At the r²SCAN+rVV10 level, CrZnF6 (R-3) shows a volume of 11.4 Å³ per atom.